Computed values

In<sub>6</sub>P<sub>4</sub>AsSb (C2), neutral V<sub>P</sub> center (site 4 of 4), 36-atom cell by HSE06 -> theoretical energy gap between occupied and unoccupied states 0.000 eV, largest atomic spin magnetic moment 0.142 Bohr magnetons
monazite-type CaSeO<sub>4</sub> (P2<sub>1</sub>/c), neutral Li<sub>i</sub> center, 24-atom cell by HSE06 -> theoretical energy gap between occupied and unoccupied states 2.410 eV, net spin magnetic moment per cell 1 Bohr magnetons, largest atomic spin magnetic moment 0.316 Bohr magnetons
Ga<sub>4</sub>As<sub>3</sub>Bi (C2), Al<sub>Ga</sub> center (next to 2 As and 2 Bi), 1 in 24 by HSE06 -> theoretical energy gap between occupied and unoccupied states 0.053 eV
1T-PtS<sub>2</sub>, Ru<sub>Pt</sub> center, 1 in 9 by HSE06+D3(BJ) -> theoretical energy gap between occupied and unoccupied states 0.000 eV